| compound | space group | method | remark | result |
|---|---|---|---|---|
| MgPd₃ | #139 | r2SCAN | - | resistivity times mean free path, ρλ (in the basal plane) 16.18 10⁻¹⁶ Ω m²; resistivity times mean free path, ρλ (along c) 20.53 10⁻¹⁶ Ω m² |
| WRe | #221 | AM05 | doubtful | mean Fermi velocity 6.009 10⁵ m/s |